With DFT (r2SCAN), we obtain for a (101)-oriented film of FePdPt4 (t ≈ 11 Å, outermost Pt atoms replaced with Au) a work function φ of 5.11 eV. Calculations on a (100)-oriented surface of CoGaGe [No. 129] (slab thickness = 11.8 Å) with DFT (PBEsol) yield a work function φ of 4.76 eV. Calculations on a (100)-oriented surface of Hf4Rh3Zn [No. 139] (slab thickness = 11.6 Å) with hybrid DFT (HSE06) (remark: doubtful: the cells may differ in a second way, such as a distortion that only some of them made, so their differences needn't come from the stated change) yield a work function φ of 4.12 eV. Calculations on a (100)-oriented surface of Co8Fe [No. 139] (slab thickness = 3.7 Å) with vdW-DF-cx+SOC yield a work function φ of 4.53 eV. Calculations on a (110)-oriented surface of CoHfRuSc [No. 99] (slab thickness = 4.5 Å) with DFT (PBEsol) yield a work function φ of 3.98 eV. Calculations on a (100)-oriented surface of InScSr [No. 129] (slab thickness = 9.8 Å) with DFT (PBEsol) (remark: doubtful) yield a work function φ of 3.11 eV. With DFT (r2SCAN), we obtain for a neutral vacant Se site (Va_Se) in a sheet of Nb3Se2 (45-atom supercell) a work function φ of 4.03 eV. With HISS, we obtain for a (10-10)-oriented surface of AuBi2Mg6 [No. 189] (slab thickness = 6.6 Å) (remark: doubtful) a work function φ of 3.95 eV. Calculations on the (10-11) surface of Ca4Ga2Al [R-3m] (4.4 Å film) with PBEsol+D3(BJ) yield a work function φ of 2.35 eV. With r2SCAN+SOC, we obtain for a (010)-oriented surface of GaPtSc [No. 62] (slab thickness = 6.5 Å) a work function φ of 4.33 eV. Calculations on a (010)-oriented surface of CLaSc [No. 59] (slab thickness = 4.6 Å) with hybrid DFT (HSE06) yield a work function φ of 2.30 eV. Calculations on a (100)-oriented surface of Fe2Ir [No. 12] (slab thickness = 8.3 Å) with DFT (r2SCAN) yield a work function φ of 4.36 eV. With DFT (PBEsol), we obtain for the (110) surface of La2InGa [Fm-3m] (13.5 Å film) a work function φ of 3.17 eV. Calculations on a (110)-oriented surface of AgSbSn [No. 216] (slab thickness = 4.8 Å) with TASK yield a work function φ of 4.30 eV. Calculations on a (101)-oriented surface of B2BaRh2 [No. 139] (slab thickness = 7.3 Å) with HISS+SOC yield a work function φ of 3.83 eV. Calculations on the (110) surface of TaPd5Al4 [P4/mmm] (6.3 Å film) with hybrid DFT (HSE06) yield a work function φ of 4.71 eV. With optB88-vdW, we obtain for a (010)-oriented film of AuHfN (approximately 10 Å thick, indexed in the ordered unit cell, with Cu on the outermost Au sites) (remark: doubtful) a work function φ of 3.78 eV. With DFT (PBEsol), we obtain for the (111) surface of Sc6Sn2N [Fm-3m] (5.1 Å film) a work function φ of 3.83 eV. With r2SCAN-L, we obtain for a (110)-oriented surface of RhS4Ti2 [No. 12] (slab thickness = 9.7 Å) a work function φ of 4.89 eV. With MS0, we obtain for the (110) surface of TiV2Ir [Ama2] (9.8 Å film) a work function φ of 4.05 eV. With HISS, we obtain for a (100)-oriented surface of Pd8Te [No. 139] (slab thickness = 8.3 Å) a work function φ of 4.98 eV. With DFT (PBEsol), we obtain for a (110)-oriented surface of Al5Ni4Ta [No. 123] (slab thickness = 6.0 Å) a work function φ of 4.66 eV. Calculations on a (0001)-oriented surface of Ge4Ti6Zr [No. 166] (slab thickness = 7.0 Å) with vdW-DF2 yield a work function φ of 4.81 eV. With DFT (r2SCAN), we obtain for a (001)-oriented film of Fe3Pt2 (thickness ≈ 9 Å, indexed as {100} in the underlying cubic cell) a work function φ of 4.58 eV. With rMS-RPBEl, we obtain for a (110)-oriented surface of InNb8 [No. 139] (slab thickness = 13.9 Å) a work function φ of 4.35 eV. With r2SCAN+D3(BJ), we obtain for a 2D slab of Se6TaTiZr [No. 146] (layer count 2) a work function φ of 5.15 eV. Calculations on a (100)-oriented film of Al3Ta2 (thickness t ≈ 9 Å) with DFT (PBEsol) yield a work function φ of 4.26 eV. Calculations on the (100) surface of Pt4Cu3 [I4/mmm] (6.8 Å film) with TM yield a work function φ of 4.86 eV. Calculations on the (001) surface of Zr6Ru5Pd [Immm] (13.8 Å film) with hybrid DFT (HSE06) yield a work function φ of 4.12 eV. Calculations on a (010)-oriented surface of La6S2SeTe3 [No. 12] (slab thickness = 19.3 Å) with hybrid DFT (HSE06) yield a work function φ of 2.38 eV. Calculations on the (100) surface of B3N2As [I-4m2] (5.7 Å film) with LAK (remark: doubtful) yield a work function φ of 3.78 eV. Calculations on a (110)-oriented surface of MgSe3Y2 [No. 139] (slab thickness = 11.2 Å) with DFT (r2SCAN) yield a work function φ of 2.77 eV.